{"formula": "ordered InP₀.₅As₀.₅", "sg": "Cm", "case": "Mg incorporated on the In sublattice (site 1 of 8), 1/16 substitution", "xc": "DFT (r2SCAN)", "theoretical widest gap near the Fermi level [eV]": 0.606, "theoretical gap between filled and empty levels [eV]": 0.000}
{"formula": "CsZnInP2", "sg": "C2/m", "case": "(010) surface, 8.3 Å film", "xc": "HISS+SOC", "theoretical smallest direct gap [eV]": 1.516}
{"formula": "ScRh₆As₄", "sg": "P6̄m2", "case": "neutral vacant Rh site (4-fold site), supercell size: 33 atoms", "xc": "DFT-PBEsol", "density of states within about 0.4 eV of the Fermi level [states/eV per atom]": 0.515}
{"formula": "FePt₂(001) slab", "sg": "I4/mmm", "case": "17.0-Å-thick slab", "xc": "DFT (LDA)", "density of states within about 0.2 eV of the Fermi level [states/eV per atom]": 0.855, "spin polarisation near the Fermi level [%]": -23.06, "largest spin moment on one atom [μB]": 2.978}
{"formula": "YPtCuGa₂", "sg": "P4/nmm", "case": "Pd incorporated on the Pt sublattice, 1/6 substitution", "xc": "PET-OMAD-S (machine-learned potential)", "remark": "doubtful: it relaxed to a cell whose proportions differ from the given one's by over 8%", "substitution energy [eV]": 0.38}
{"formula": "Ba₄Au₃", "sg": "P1̄", "xc": "DFT-PBEsol", "remark": "doubtful: it relaxed to a cell whose proportions differ from the given one's by over 8%", "lowest optical phonon at the zone centre (negative if imaginary) [cm⁻¹]": 29.36}
{"formula": "BaTa5O8", "sg": "P4/m", "xc": "DFT (r2SCAN)", "density of states within about 0.4 eV of the Fermi level [states/eV per atom]": 0.146}
{"formula": "La₂Ni₂Sn", "sg": "P2/m", "xc": "PBEsol+DMFT", "largest lasting moment of a d shell in the paramagnet [μB]": 0.052, "largest instantaneous moment of a d shell [μB]": 1.006, "mass enhancement of the quasiparticles": 1.172}